First-principles data

Formula; Case; Theory; Formation energy E_f [eV]
infinite-layer BaCuO2; neutral Vac_O, relative to the pure elements, supercell of 32 atoms; DFT-PBEsol; 1.97